First-principles data

| formula | space group | system | functional | remark | result |
|---|---|---|---|---|---|
| V1 W1 | Fd-3m, no. 227 | - | DFT-r2SCAN | - | density of states within about 0.2 eV of the Fermi energy 0.917 states/eV per atom; average Fermi velocity 5.025 10⁵ m/s |
| Ca1 O1 S3 Sb2 | Cm, no. 8 | - | SevenNet-0 (machine-learned potential) | - | cell volume per atom 25.3 Å³ per atom |
| Rb2PtSe2 | Immm | +2.4% biaxial strain in the (100) plane | SOGGA | - | elastic strain energy 5.188 meV/atom; mean in-plane stress σ_∥ (positive = tensile) 1.210 GPa |
| Co1 Ru1 Sc1 Zr1 | F-43m, no. 216 | fixed ScZrRuIr cell | DFT-r2SCAN | - | spin polarization P close to the Fermi level 14.06 %; largest local spin magnetic moment μ_spin 1.293 μ_B |
| alpha-SnSe | - | +2.25% shear, axes [010] and [100] | optB88-vdW | - | elastic strain energy 0.236 meV/atom; tangential stress 0.126 GPa |
| MoAu | Pmmn | - | DFT-PBEsol | - | formation energy 0.18 eV atom⁻¹ |
| HfPt2SSe5 | P3m1 | - | rVV10 | without LO-TO splitting | highest phonon wavenumber at q = 0 (without LO–TO splitting) 294 1/cm |
| Mg4Sc4ZnCu | Cmmm | - | DFT-HSE06 | - | isotropic aggregate V_S 3.336 km/s; θ_D^el 397.7 K |
| Ag1 Cu2 | P63/mmc, no. 194 | - | DFT-r2SCAN | - | cell volume per atom 13.6 Å³ per atom |
| ordered SnS1.25Te0.75 | P3m1, no. 156 | - | rVV10 | - | unit-cell edge length a 3.894 Å; c-axis length 24.71 Å; theoretical density 5.207 g/cm^3; mean nearest-neighbour distance 2.772 Å |
| L12 TiPd3 | - | +3% [111] uniaxial strain | OFR2 | doubtful: the average over energy may be far from the value at the Fermi level itself, and can even change the other way | density of states within about 0.2 eV of the Fermi energy 0.520 states/eV per atom; average Fermi velocity 2.181 10⁵ m/s |
| Bi1 Br6 Cs1 Mg1 | P312, no. 149 | - | HISS | - | calculated direct band gap 4.781 eV |